First-principles data

## P63mc BeO(10-10) on R-3m RbNdS2(10-14), fit 2
r²SCAN+rVV10 with HSE06 band edges results
remark: 4f levels left out
band offset VBM(BeO) − VBM(RbNdS2): -2.39 eV
band offset CBM(BeO) − CBM(RbNdS2): 4.13 eV

## sodium bromide (100)/gallium antimonide (110) junction
r²SCAN+rVV10 with HSE06 band edges results
band offset VBM(NaBr) − VBM(GaSb): -3.19 eV
band offset CBM(NaBr) − CBM(GaSb): 1.53 eV

## potassium magnesium fluoride (100)/orthorhombic perovskite barium titanate (010) junction, lattice match 3
r²SCAN+rVV10 with HSE06 band edges results
band offset VBM(KMgF3) − VBM(BaTiO3): -2.59 eV
band offset CBM(KMgF3) − CBM(BaTiO3): 3.69 eV

## R-3c Ga2O3(01-12) on P63mc GaN(11-20)
r²SCAN+rVV10 with HSE06 band edges results
band offset VBM(Ga2O3) − VBM(GaN): -1.66 eV
band offset CBM(Ga2O3) − CBM(GaN): -0.222 eV
measured: the interface of Ga2O3 with GaN: conduction band offset = 0.1 eV (in size, 298 K, beta-Ga2O3 formed by thermal oxidation of GaN); the interface of GaN with Ga2O3: valence band offset = 1 eV (GaN's edge is the higher, electron-beam evaporated Ga2O3, XPS)

## lead chlorofluoride (001)/gallium arsenide (100) junction
r²SCAN+rVV10 with HSE06 band edges results
band offset VBM(PbClF) − VBM(GaAs): -3.52 eV
band offset CBM(PbClF) − CBM(GaAs): -0.539 eV

## molybdenum trioxide (100)/rhombohedral molybdenum disulfide (0001) junction
r²SCAN+rVV10 with HSE06 band edges results
band offset VBM(MoO3) − VBM(MoS2): -2.35 eV
band offset CBM(MoO3) − CBM(MoS2): -0.562 eV

## cubic copper(I) iodide (100)/cuprous chromite (1-102) junction
r²SCAN+rVV10 with HSE06 band edges results
band offset VBM(CuI) − VBM(CuCrO2): 1.16 eV
band offset CBM(CuI) − CBM(CuCrO2): 0.455 eV

## Bi2TeO5(100)/palladium disulfide (001) junction
r²SCAN+rVV10 with HSE06 band edges results
band offset VBM(Bi2TeO5) − VBM(PdS2): -0.825 eV
band offset CBM(Bi2TeO5) − CBM(PdS2): 1.36 eV

## RbYS2(11-20)/bismuth oxyselenide (101) junction
r²SCAN+rVV10 with HSE06 band edges results
band offset VBM(RbYS2) − VBM(Bi2O2Se): 0.164 eV
band offset CBM(RbYS2) − CBM(Bi2O2Se): 2.44 eV

## P63/mmc MoSe2(0001) on F-43m BeS(111)B
r²SCAN+rVV10 with HSE06 band edges results
band offset VBM(MoSe2) − VBM(BeS): 0.539 eV
band offset CBM(MoSe2) − CBM(BeS): -2.14 eV

## yttrium chromite (100)/indium phosphide (110) junction
r²SCAN+rVV10 with HSE06 band edges results
band offset VBM(YCrO3) − VBM(InP): -0.895 eV
band offset CBM(YCrO3) − CBM(InP): 2.16 eV

## calcium fluoride (110)/zinc hexafluorostannate (01-12) junction
r²SCAN+rVV10 with HSE06 band edges results
band offset VBM(CaF2) − VBM(ZnSnF6): 3.33 eV
band offset CBM(CaF2) − CBM(ZnSnF6): 6.50 eV

## Fm-3m MgO(100) on Fm-3m SnTe(100)
r²SCAN+rVV10 with HSE06 band edges results
band offset VBM(MgO) − VBM(SnTe): -2.64 eV
band offset CBM(MgO) − CBM(SnTe): 3.80 eV

## yttrium oxyfluoride (0001)/Sr3GaN3(0001) junction
r²SCAN+rVV10 with HSE06 band edges results
band offset VBM(YOF) − VBM(Sr3GaN3): -3.34 eV
band offset CBM(YOF) − CBM(Sr3GaN3): 1.90 eV

## cubic zinc sulfide (110)/thulium oxyiodide (001) junction, lattice match 2
r²SCAN+rVV10 with HSE06 band edges results
remark: 4f levels left out
band offset VBM(ZnS) − VBM(TmOI): -0.239 eV
band offset CBM(ZnS) − CBM(TmOI): -0.848 eV

## strontium bismuth tantalate (100)/cubic carbon(100) junction
r²SCAN+rVV10 with HSE06 band edges results
band offset VBM(SrBi2Ta2O9) − VBM(C): -1.38 eV